[r2SCAN] Ni7Zn9 (space group P4/mmm): average volume per atom = 11.8 A^3/atom
[r2SCAN] SrLi5 (space group P6/mmm): average volume per atom = 27.5 A^3/atom
[r2SCAN] Sn2In2PtNi (space group P-4m2): integrated solar absorptance A_sol of an optically flat surface = 35 %, −ε′/ε″ (633 nm) = 0.00, reflectance R at λ = 633 nm = 49 %, visible light transmittance of a film 10 nm thick = 18 %, variation of reflectance R with polarisation at 633 nm = 1 points, mean imaginary relative permittivity ε″ due to interband transitions in the 800–2500 nm range = 23.3
[PBE] Mg2BiI (space group R-3m): E_form = -0.44 eV per atom
[r2SCAN+rVV10] PtRb2C2 (space group P-3m1): magnetic moment per atom = 0.00 Bohr magnetons per atom
[r2SCAN+rVV10] MgRb2GeBr6 (space group P21): average volume per atom = 31.1 A^3/atom
[r2SCAN+rVV10] Ac2CaTe7 (space group Pmmn): energy width ΔE of the transparent range above the lowest plasmon resonance = 0.00 eV, spectral bandwidth of optical hyperbolicity = 1.96 eV, CIE 1976 a,b chroma = 42, CIELAB lightness = 71, a* = 16, colour coordinate b* = 39
[r2SCAN] MgHg5Zn2 (space group Amm2): calculated band-gap energy = 0.00 eV